InGaZnO4 (amorphous, low density, 5.53 g/cm³), O atom (bonded to 2 Ga and 1 Zn; 3.30 Å from the defect) at an O vacancy (charge 0; the missing O was bonded to 1 In, 2 Ga and 1 Zn; nearest metals Ga at 1.7 Å, Zn at 1.8 Å, In at 2.4 Å, Ga at 2.5 Å and Ga at 3.4 Å) by r2SCAN (remark: not checked against measurements; a learned potential made the glass; with the core hole its sign may differ) => initial-state O 1s core-level binding energy shift relative to the O average in the defect-free film 0.14 eV, defect-induced initial-state shift in the O 1s binding energy of the same atom 0.05 eV